Calculated properties

Ag2Al2SeS3 (001) (C2), top layer Ag, then Se, from the bulk band edges / HSE06 / ionization potential (IP): 6.4 eV
baddeleyite-type niobium(V) oxynitride (P2_1/c), Co_{Nb} center / HSE06 / (+/0) thermodynamic transition level above the valence band edge: 0.17 eV / (+/0) thermodynamic transition level below the conduction band edge: 2.60 eV / (0/2-) thermodynamic transition level above the valence band edge: 0.99 eV / (0/2-) thermodynamic transition level below the conduction band edge: 1.77 eV / (2-/3-) thermodynamic transition level above the valence band edge: 1.60 eV / (2-/3-) thermodynamic transition level below the conduction band edge: 1.17 eV
In7GaO12 (C2/c), F_{O} center, Wyckoff position 8f (0.13, 0.37, 0.04) / r²SCAN with HSE06 band edges (remark: Its formation energy is below zero at every Fermi level, so either the crystal takes up this defect in bulk, or a competing phase that would limit it isn't listed) / (+/0) thermodynamic transition level above the valence band edge: 2.63 eV / (+/0) thermodynamic transition level below the conduction band edge: 0.02 eV
CuAlSnSe4 (I-4), Si on Al's site / HSE06 (remark: further charges may be stable) / (+/-) thermodynamic transition level above the valence band edge: 1.48 eV / (+/-) thermodynamic transition level below the conduction band edge: 0.11 eV
cubic perovskite CsHgF3 (100), top layer CsF, then HgF2, from the bulk band edges / HSE06 / EA: 3.7 eV
La4RuAu3 (010) (Pm), top layer La2Au2, then La2RuAu / r2SCAN / WF: 3.1 eV
D022 TaPd3 (101) (I4/mmm), top layer half a plane of Pd, then Pd and Ta / r2SCAN / outward displacement of the outermost Pd atoms relative to the slab centre: -0.11 Å
SrWON2 (P1), electron trapped by its own lattice distortion / r2SCAN (remark: no self-trapped carrier was found) / EST: 0.00 eV
Mo2As3 (C2/m), (20-1) surface, ending in As over Mo and Mo / r2SCAN / WF: 3.9 eV
LaMgB3O7 (010) (Cmme), top layer half a plane of LaO, then BO, from the bulk band edges / r2SCAN / EA: 0.2 eV
AgNO3 (R3c), Ho on Ag's site / HSE06 (remark: further charges may be stable; 4f levels left out) / (2+/+) thermodynamic transition level above the valence band edge: 1.87 eV / (2+/+) thermodynamic transition level below the conduction band edge: 1.71 eV
K2Zn(H2P2O7)2·2H2O (P-1), Li_{Zn} center / HSE06 / (+/-) thermodynamic transition level above the valence band edge: 1.32 eV / (+/-) thermodynamic transition level below the conduction band edge: 5.81 eV